Simulation summary

Q: What does DFT (PBEsol) give for O$_9$Si$_4$Sr [P-6c2, no. 188]?
A: The elastic constant C33 is 311.7 GPa, the elastic constant C44 is 65.65 GPa, the highest zone-centre vibration of the computed cell is 1145 cm⁻¹, the Poisson's ratio (Hill average) is 0.277, the longitudinal speed of sound in a polycrystal is 8.286 km/s and the transverse speed of sound in a polycrystal is 4.602 km/s.

Q: What does DFT (PBEsol) give for Mg$_3$Rh$_4$Zr [P4/mmm, no. 123]?
A: The elastic constant C33 is 219.3 GPa, the elastic constant C44 is 78.35 GPa, the Poisson's ratio (Hill average) is 0.286, the longitudinal speed of sound in a polycrystal is 5.512 km/s, the transverse speed of sound in a polycrystal is 3.017 km/s and the elastic Debye temperature is 404.2 K.